PBEsol+DMFT at 600 K gives monoclinic TlCrGeS₄ in P2/m (double counting: following, kelvin: 600) a proportion of states on the magnetic ions at the poorer edge of the DMFT band gap, defined as 0 if the gap is absent or set by a broad band of 33 %.